Simulation summary

HSE06 predicts that the (11$\bar{2}$0) surface plane of hexagonal Hf$_4$InC$_2$Sb [P$\bar{6}$m2, No. 187] (t$_{film}$ = 5.0 Å) has an E$_{vac}$ − E$_F$ of 3.78 eV. r²SCAN gives the (001) surface of Al5Se8 [F-43m] (5.2 Å film) an E$_{vac}$ − E$_F$ of 5.96 eV. r²SCAN predicts that the (10$\bar{1}$0) surface plane of rhombohedral IrNi [R$\bar{3}$m, No. 166] (t$_{film}$ = 3.8 Å) has an E$_{vac}$ − E$_F$ of 4.90 eV. r²SCAN+SOC gives the (110) surface plane of tetragonal Sc$_5$RhGa$_4$ [P4/mmm, No. 123] (t$_{film}$ = 7.0 Å) an E$_{vac}$ − E$_F$ of 3.98 eV. LDA predicts that the (100) surface plane of tetragonal CaMgP [I4/mmm, No. 139] (t$_{film}$ = 6.1 Å) has an E$_{vac}$ − E$_F$ of 3.58 eV. PBEsol predicts that the (100) surface of SrMgZnGe2 [I-4m2] (8.8 Å film) has an E$_{vac}$ − E$_F$ of 3.38 eV. r²SCAN predicts that the (001) surface of W2Mo [Cmcm] (4.5 Å film) has an E$_{vac}$ − E$_F$ of 4.54 eV. r²SCAN+D3(BJ) gives the (010) surface of MgOsO4 [Cmmm] (6.5 Å film) (remark: doubtful) an E$_{vac}$ − E$_F$ of 6.12 eV. r²SCAN gives the (100) surface plane of tetragonal Ca$_3$Y [P4/nmm, No. 129] (t$_{film}$ = 9.4 Å) an E$_{vac}$ − E$_F$ of 2.79 eV. vdW-DF3-opt2 gives an ultrathin sheet of monoclinic TiMoSe$_4$ [Cm, No. 8] (1 monolayer) an E$_{vac}$ − E$_F$ of 5.85 eV. r²SCAN+rVV10 predicts that the (11$\bar{2}$0) surface plane of hexagonal VMo$_2$CrN$_4$ [P$\bar{6}$m2, No. 187] (t$_{film}$ = 4.1 Å) has an E$_{vac}$ − E$_F$ of 4.15 eV. HSE06 gives the (100) surface of Pd8Au2Te [C2/m] (13.7 Å film) an E$_{vac}$ − E$_F$ of 5.06 eV. HISS predicts that the (100) surface plane of monoclinic FePt$_2$Ni$_8$ [C2/m, No. 12] (t$_{film}$ = 6.2 Å) (remark: doubtful: the cells may be in different spin or electronic states, so their differences needn't come from the stated change) has an E$_{vac}$ − E$_F$ of 4.74 eV. PBEsol predicts that the (110) surface plane of tetragonal Pt$_3$Cu [P4/mmm, No. 123] (t$_{film}$ = 9.7 Å) has an E$_{vac}$ − E$_F$ of 5.60 eV. LDA gives the (0001) surface plane of trigonal Co$_2$Si$_3$ [P$\bar{3}$m1, No. 164] (t$_{film}$ = 18.5 Å) an E$_{vac}$ − E$_F$ of 4.81 eV. r²SCAN+rVV10 predicts that the (10-10) surface of VFeSb [P63/mmc] (11.3 Å film) has an E$_{vac}$ − E$_F$ of 4.42 eV.